DFT results

Compound & Space group & Method & Result \\
\hline
HfTiNb2C4 & P2/m & DFT (r2SCAN) & mean interband ε2 from 800 to 2500 nm 12 \\
InAu$_{5}$Si & P4/mmm & DFT (r2SCAN) & colour CIELAB (L*) 87; colour CIELAB (a*) 0.00; colour CIELAB (b*) 9; colour CIELAB (C*) 9 \\
Ca2PuN2 & R-3m & hybrid DFT (HSE06) & calculated band gap 0.00 eV \\
MgZn3O4 & Cm & DFT (r2SCAN) & elastic constant (C44) 43.0 GPa; elastic constant (C55) 46.8 GPa; elastic constant (C66) 41.8 GPa; elastic constant (C15) 2.4 GPa; elastic constant (C25) -5.6 GPa; elastic constant (C35) -3.8 GPa \\
Co$_{3}$OF$_{5}$ & P$\bar{1}$ & r2SCAN+U & elastic constant (C11) 136 GPa; elastic constant (C12) 111 GPa; elastic constant (C13) 105 GPa; elastic constant (C22) 170 GPa; elastic constant (C23) 89.7 GPa; elastic constant (C33) 198 GPa \\
Ir$_{2}$RhTa & P4/mmm & DFT (r2SCAN) & colour CIELAB (L*) 81; colour CIELAB (a*) -3; colour CIELAB (b*) -2; colour CIELAB (C*) 3 \\
Ga$_{4}$Co$_{8}$Fe$_{3}$Mn & R$\bar{3}$m & DFT (r2SCAN) & states at the Fermi level 0.42 per eV per atom \\
MnFe2Ir & I4/mmm & DFT (r2SCAN) & volume 12.9 Å³ per atom \\
C$_{9}$H$_{10}$NO$_{9}$Tb & P$\bar{1}$ & r2SCAN+rVV10 & volume 9.8 Å³ per atom \\
YRh3As & I4mm & DFT (r2SCAN) & reflectance (450 nm) 53 %; reflectance (550 nm) 57 %; reflectance (633 nm) 56 %; reflectance (650 nm) 57 % \\
GaTlFr$_{2}$F$_{6}$ & Fm$\bar{3}$m & DFT (r2SCAN) & mean Bader charge (Fr) 0.93 e; mean Bader charge (Tl) 0.88 e; mean Bader charge (Ga) 2.18 e; mean Bader charge (F) -0.82 e \\
ScYLa$_{2}$S$_{6}$ & P2$_{1}$/c & DFT (r2SCAN) & bulk modulus 74 GPa \\